DFT results

Formula	Symmetry	System	lab value	Functional	Remark	Result
Ge2LaTi	Cmcm, no. 63	neutral V(Ge) (5-fold site), 32-atom supercell, referenced to the pure elements	-	r2SCAN	doubtful: it includes the strain energy of another functional's geometry	E_f 3.12 eV
GeTe	Ibam	-	GeTe (R3m): density = 6.14 g/cm³	rev-vdW-DF2	-	unit-cell edge length a 10.49 Å; cell length b 13.51 Å; c lattice constant 4.039 Å; volumetric mass density 4.645 g cm⁻³; average nearest-neighbor distance 2.772 Å; average spacing between neighboring layers 6.757 Å
Ca3S2Se	P-6m2	(11-20) surface, 10.0 Å film	-	r2SCAN	-	ionisation energy 4.60 eV
AlInO3	C2/m, no. 12	neutral In(Al), 30-atom host supercell	-	PBE	-	theoretical maximum gap around the Fermi energy 2.386 eV; theoretical energy gap between occupied and unoccupied states 2.386 eV
CN2Ti3	P-3m1, no. 164	(10-10) surface plane, 10.5 Å thick film	-	optB88-vdW	-	density of states within about 0.2 eV of the Fermi energy 0.401 states/eV per atom
Ge4SSe2Te	Pm, no. 6	neutral V(Te), 32-atom host supercell	-	PBE0@PBE	-	theoretical maximum gap around the Fermi energy 1.404 eV; theoretical energy gap between occupied and unoccupied states 1.404 eV
Pt3S2Se4	P-3m1, no. 164	Sn(Pt) (next to 6 Se), substituted fraction x = 1/12	-	PBE+D3(BJ)	-	unit-cell edge length a 3.711 Å; c lattice constant 14.57 Å; average distance from the impurity site to the 6 nearest atoms 2.669 Å; change in average atomic volume 2.373 %
GeO8SiSnZr	I-4, no. 82	-	-	PBEsol	-	enthalpy of formation -2.44 eV atom⁻¹
anatase titanium dioxide	-	(110) surface plane, 4.0 Å thick film	-	PBEsol	-	average nearest-neighbor distance 1.827 Å; slab thickness between the outermost nuclei 2.806 Å; minimum nearest-neighbour distance 1.789 Å
As3B2Ga	P3m1, no. 156	Si(B) (site 1 of 2), substituted fraction x = 1/8	-	PBEsol	-	substitution energy E_sub 0.62 eV
fcc copper	-	(110) surface plane, 6.3 Å thick film	Cu (Fm-3m): mean surface energy = 1.65 J/m² (solid-vapour)	PBEsol	-	γ_surf 1.86 J/m^2
Hf4AgCu	C2/m	-	-	PET-MAD-S 1.6 (machine-learned potential)	-	shear modulus (VRH average) 51.01 GPa; Young's modulus E in the Hill approximation 132.7 GPa
C3NbV2	P-3m1, no. 164	W(V), 12.5% W doping	-	PBE	-	density of states within about 0.4 eV of the Fermi energy 0.493 states/eV per atom
MgY2	R32, no. 155	neutral Mg(Y) (next to 6 Mg and 6 Y), 24-atom host supercell	-	PBEsol	-	average outward displacement of the defect's nearest neighbors -0.018 Å; maximum host-atom displacement 0.053 Å
AlN3Sr3	P63/m, no. 176	(0001) surface plane, 5.3 Å thick film	-	PBEsol	-	γ_surf 0.57 J/m^2
AgCu2Sn	P21/m	neutral Ag vacancy, 32-atom cell, from the pure elements	-	SevenNet-l3i5 (machine-learned potential)	-	E_f 0.33 eV
Heusler Fe2SnTi	-	(110) surface plane, 8.4 Å thick film	-	PBEsol	-	average nearest-neighbor distance 2.492 Å; slab thickness between the outermost nuclei 6.943 Å; minimum nearest-neighbour distance 2.442 Å
WTe2	Pmn21	-	formation enthalpy = -38 kJ/mol, or -0.131 eV/atom (single crystal, 298.15 K, fluorine combustion calorimetry)	PBE+D3(BJ)	-	enthalpy of formation -0.08 eV atom⁻¹
C8Nb5W3	I4/mmm, no. 139	-	-	RPBE	-	cell volume per atom 11.2 Å³/atom
Cd3MgS6Zn2	P3m1, no. 156	neutral Mg(S) (site 4 of 6), 36-atom host supercell	-	PBE	-	theoretical maximum gap around the Fermi energy 0.479 eV; theoretical energy gap between occupied and unoccupied states 0.171 eV
AlAsW	I4mm, no. 107	(110) surface plane, 4.6 Å thick film	-	PBEsol	-	electron work function 4.25 eV
SeTeZr	P3m1, no. 156	two-dimensional structure, number of layers: 3	-	PBE+D3(BJ)	doubtful	electron work function 4.99 eV
PtZnZr2	P4mm, no. 99	-	-	SevenNet-l3i5 (machine-learned potential)	-	enthalpy of formation -0.56 eV atom⁻¹
ZrOS	P213	(001) surface, 5.6 Å film	-	LDA	-	conduction band minimum below the vacuum level 3.43 eV
tantalum pentoxide	Cmmm, no. 65	(010) surface plane, 19.7 Å thick film	-	PBE	-	ionisation energy 5.60 eV
Mo3Te8Ti	Pm, no. 6	Bi(Te) (site 3 of 8), 12.5% Bi doping	-	r2SCAN+D3(BJ)	-	density of states within about 0.4 eV of the Fermi energy 0.511 states/eV per atom
O4TiW	Cmmm, no. 65	(010) surface plane, 10.4 Å thick film	-	vdW-DF-C09	-	electron work function 4.58 eV
CoFe5	Cmmm, no. 65	(010) surface plane, 8.0 Å thick film	-	PBE	-	density of states within about 0.2 eV of the Fermi energy 0.971 states/eV per atom; DOS spin polarization near EF -33.14 %; maximum local spin moment 2.757 Bohr magnetons
MgO2Zn	P3m1, no. 156	neutral Mg(Zn), 36-atom supercell, referenced to the pure elements	-	optB88-vdW	doubtful: it includes the strain energy of another functional's geometry	E_f -2.68 eV
zinc-blende GaSb	F-43m	(110) surface, 17.3 Å film	-	PET-OMat-S (machine-learned potential)	-	γ_surf 0.44 J/m^2
Cd2SeTe	R3m	neutral Se-on-Te antisite, under -1.2% of biaxial strain in the (0001) plane ({111} on the underlying cubic axes), 28-atom cell	-	PBE	-	average outward displacement of the defect's nearest neighbors -0.132 Å; maximum host-atom displacement 0.133 Å
1T-chromium ditelluride	P-3m1, no. 164	two-dimensional structure, number of layers: 4	-	r2SCAN+rVV10	-	density of states within about 0.2 eV of the Fermi energy 0.434 states/eV per atom; DOS spin polarization near EF 34.34 %; maximum local spin moment 3.075 Bohr magnetons